At the harmonic transition-state theory on r2SCAN+rVV10//rev-vdW-DF2 level, the dissociation of adsorbed N2H4 into adsorbed NH2NH and H on NH-precovered Mo(110) (7.1 NH per nm²) (periodic surface cell of 1.12 square nanometres) (remark: the same calculation in rev-vdW-DF2 missed its lab check on clean surfaces' barriers; the layer has a lower arrangement that the search missed; the layer rearranges into a higher form than its reference, and a lower one may exist; the search may have missed a lower arrangement of the layer) shows a log10(k1/s⁻¹), forward step, T = 200 °C of 8.4, a log10(k1/s⁻¹), forward step, T = 300 °C of 9.2 and a log10(k1/s⁻¹), forward step, T = 400 °C of 9.8.

At the PBEsol ΔSCF on r2SCAN+rVV10 geometries level, a C atom (in C2F3O2; bonded to 3 F and C) of reacted CF3COOH (split into C2F3O2 (on Hf) and H (on O)) on hydroxylated monoclinic HfO2(-111), with 2.3 terminal OH and 2.3 bridging OH per nm² (coverage 0.76 per nm²) (remark: not checked against measurements; other products may be lower) shows a C 1s core-level shift with respect to C bound to 3 F and another C in gaseous CF3COOH of -1.47 eV.

At the DD-RSH-CAM level, Cl on As's site in cubic BAs (F-43m) shows a ZPL of the conduction-band-to-defect transition (initial charge state +1) of 0.99 eV, a relaxation energy for electron capture in charge state +1 of 0.08 eV, a mean phonon energy Eph for capture of an electron by the +1 charge state of 52 meV, a Huang–Rhys factor (lower bound) for electron capture in the +1 charge state of 1.6, a classical electron capture barrier for charge state +1 of 2.44 eV and a luminescence band maximum for radiative capture of an electron by the defect with charge +1 of 0.91 eV.

According to scalar-relativistic r2SCAN, an isolated system of one neutral helium atom and one neutral strontium atom (lowest state identified, spin-unrestricted SCF) has a number of spin-up minus spin-down electrons with the atoms 0.7 Å apart of 0.00, a number of spin-up minus spin-down electrons with the atoms 0.8 Å apart of 0.00, a number of spin-up minus spin-down electrons with the atoms 0.9 Å apart of 0.00, a number of spin-up minus spin-down electrons with the atoms 1 Å apart of 0.00, a number of spin-up minus spin-down electrons with the atoms 1.1 Å apart of 0.00 and a number of spin-up minus spin-down electrons with the atoms 1.2 Å apart of 0.00.

According to DFT (r2SCAN), the Σ15 (5-12)[11-2] symmetric tilt grain boundary in fcc Al has a distance from the center of the largest interstitial hole to the nearest nucleus of 2.41 Å.

At the DFT (r2SCAN) level, an interstitial oxygen impurity at the asymmetric Σ75 (3 -4 0)/(2 -11 10) grain boundary with 52.2° misorientation in RuAl (CsCl structure) (ML-potential energy ranking 66 of 127 (1 = lowest energy), solute loading 0.75 atoms per nm²) shows a shortest O–Al interatomic distance of 1.76 Å, a Bader charge qB of the O impurity of -1.50 e and a Voronoi cell volume of the O solute of 9.4 Å3.

According to r2SCAN with semicore states, an O atom (bonded to 1 In, 1 Ga and 2 Zn at 1.98 to 2.28 Å) in non-crystalline InGaZnO4 (pristine, quenched model 2) (remark: such values missed their lab check; a learned potential made the glass) has a NQCC C_Q for ¹⁷O of -2.79 MHz.

At the DFT (PBEsol) level, atomic site-swapping disorder in dinickel silicide (Pnma) (degree of long-range order η = 0.51, 1 for perfect order, 0 for a random alloy) (remark: the lattice partly rebuilt itself on relaxing; a cell changed shape, which a film might not allow) shows an RMS atomic displacement from lattice sites of 0.43 Å and a largest principal strain against the perfect crystal at equal volume (in any cell, uncertain by up to 2 points) of 5.6 %.

At the r2SCAN+rVV10 level, La,Ta-codoped polar orthorhombic Hf0.5Zr0.5O2 (Pca2₁) with 6.25% La and 6.25% Ta on the cation sites ((001) film, in-plane biaxial strain 0%, a single quasi-random Hf14Zr14La2Ta2O64 configuration) shows a mean Z* of La of 4.34 e, a mean Z* of Hf of 5.26 e, a mean Z* of Zr of 5.35 e, a mean Z* of Ta of 6.24 e and a mean Z* of O of -2.65 e.

According to hybrid DFT (HSE06), Fe adatom on free-standing monolayer 2H-WSe2 (remark: not checked against measurements) has a binding energy of the free neutral atom to the sheet (positive if bound) of 0.34 eV.

At the LAK on r2SCAN geometries level, an O atom (bonded to 1 Ga and 2 Zn; 3.97 Å from the defect) at an O vacancy (charge 0; the missing O was bonded to 4 Zn; nearest metals Zn at 1.5 Å, Zn at 1.8 Å, Zn at 1.9 Å, Zn at 2.8 Å and Zn at 3.3 Å) in amorphous In-Ga-Zn-O (In:Ga:Zn = 1:1:4) (remark: such values missed their lab check; a learned potential made the glass) shows a NQCC C_Q for ¹⁷O of 3.89 MHz.

According to rev-vdW-DF2, IrCp(CO)2 adsorbed on Ir(211) (remark: a pose with a barely broken bond is lower; some starts fell apart, so it may be short-lived) has a shortest bond between an Ir atom of the adsorbate and an Ir atom of the surface of 2.67 Å, a d_min(C–Ir), adsorbate C to surface Ir of 2.03 Å, a longest intra-adsorbate C-C bond length of 1.52 Å, a longest Ir–C bond in the adsorbed species of 2.27 Å and a longest C–O bond in the adsorbed species of 1.18 Å.

At the DFT (r2SCAN) level, a normal near-interface C-C bond in model 4 of the polar-face SiO2/4H-SiC stack (1.1 Å into the 4H-SiC from interface 1, the Si face, (0001), of 4H-SiC against SiO2, total charge 0, reaction: C-C + HCl → C-Cl + H-C) (remark: one path at one site in one model; the end is hardly a minimum; not checked against measurements) shows a final-state energy on the reaction path, measured from the unreacted neutral site and isolated HCl of 5.30 eV.

At the DFT (LDA) level, Pca2₁ HfO2 with 3.12% Sr on cation sites, compensated by vacancies on 1.56% of O sites ((111) thin film, in-plane biaxial strain +1%, one Hf31SrO63 quasirandom supercell, homogeneous ferroelectric switching along the polar/spacer layer-exchange path) (remark: not checked against measurements; another path to the same state is lower) shows an energy barrier for polarization reversal of 87.4 meV per formula unit.

At the r2SCAN + SOC + Boltzmann transport with a constant mean free path level, Nb2Se3 (P2_1/m) (structure optimized with r2SCAN, axes chosen so that c > a > b) (remark: not checked against measurements) shows a transverse orbital magnetoresistance ratio averaged over three axes for field times mean free path of 100 T nm of 3.1 %, a transverse orbital magnetoresistance ratio averaged over three axes for field times mean free path of 1000 T nm of 80 %, an orbital Δρ/ρ (B ∥ I, three-axis average, Bℓ = 100 T nm) of 1.5 % and an orbital Δρ/ρ (B ∥ I, three-axis average, Bℓ = 1000 T nm) of 30 %.

According to DD-RSH-CAM, interstitial B in HfZrO4 (P21) (an ordered alloy) has a r_min(B–O), charge state q = +3 of 1.44 Å and a r_min(B–O), charge state q = -1 of 1.48 Å.

At the RPBE//rev-vdW-DF2 level, CH2C(O)CHC(CH2)O(a) → CH2C(O)CHC(CH)O(a) + H(a) on the Ru(0001) facet shows a forward barrier Ea,fwd, referenced to the adsorbed reactant of 1.13 eV.

At the ωB97X-D3(BJ) level, the gas-phase oxidative addition Ir(hfac)(CO) + H2 → IrH2(hfac)(CO) (hfac: hexafluoroacetylacetonate) shows an entropy of reaction at 298 K and 1 bar of -118.6 J/(mol K) and a ZPE contribution to the enthalpy of reaction of 17.9 kJ mol⁻¹.

At the DFT (r2SCAN) level, aluminum nitride (P6_3mc) (B4 structure, fully relaxed (pure) shear in the (11-22)[-1-123] system) shows a change in volume when sheared to 21% strain of -0.9 %, a change in volume when sheared to 24.5% strain of -1.7 %, a change in volume when sheared to 26.2% strain of -2.1 % and a change in volume when sheared to 28% strain of -2.7 %.

According to hybrid DFT (HSE06), interstitial-type O defect near the boundary of non-crystalline Al2O3 on non-crystalline InGaZnO4 (3.9 Å into the amorphous InGaZnO4 from interface 1, bonded to 1 Ga + 2 O at charge +2, bonded to 1 Ga + 2 In at charge -2) (remark: one site in one model; this method missed its lab check) has an effective correlation energy U_eff at charge state -1 of -0.06 eV.

According to hybrid DFT (HSE06), oxygen vacancy near the interface of silicon (001) with Si4O5N2 (2-coordinated site (all Si) in amorphous Si4O5N2, 1.3 Å away from interface 2) (remark: one site in one model; this method missed its lab check) has an isotropic Si-29 hyperfine coupling constant of the atom with the largest spin density, charge state +1 of -780.3 MHz.

At the DFT (r2SCAN) level, an N vacancy near the interface of Al2O3 on GaN(0001) (6.1 Å into the GaN from interface 2, the N face, (000-1), of GaN against Al2O3, at a site bonded to 4 Ga) (remark: one site in one model; not converged with the cell's size; the same calculation in HSE06 missed its lab check) shows a thermodynamic charge transition level ε(+3/+1) referenced to the GaN valence band maximum of 0.08 eV.

According to RPBE//r2SCAN+rVV10, the reaction Cl(g) → Cl(surface) on Cl adsorbed on clean Cu(110), coverage 1.4 nm⁻² (in-plane supercell area: 0.72 nm2) (remark: r2SCAN+rVV10 missed its lab check) has a mean differential reaction energy over the range from zero to this coverage of -3.13 eV.

At the RPBE//rev-vdW-DF2 level, scission of surface-bound CH2NH into surface-bound CH2 and NH on the Co/Si termination of CoSi(100) shows a forward barrier Ea,fwd, referenced to the adsorbed reactant of 1.34 eV and an apparent activation energy relative to the gas-phase reactant of 0.11 eV.